Simulation summary

crystal & method & transition-state Si–H bond length for the bond being broken [Å] & imaginary frequency of the transition state (magnitude, rigid slab) [1/cm] & net charge on the adsorbate at the saddle point (Bader partitioning) [e] & E$_{ZPE}$(TS) − E$_{ZPE}$(IS) [eV] \\
\hline
SiH$_4$* → SiH$_3$* + H* on the Si-terminated tetragonal MoSi$_2$(112) surface & rev-vdW-DF2 & 1.83 & 117 & -0.35 & -0.04 \\
cleavage of adsorbed SiH$_2$F$_2$ into adsorbed SiHF$_2$ and one H adatom on the Si-terminated (021) face of TiSi$_2$ in the C49 structure (lattice constants ordered a < c < b) & rev-vdW-DF2 & 2.03 & 64 & -0.74 & -0.08 \\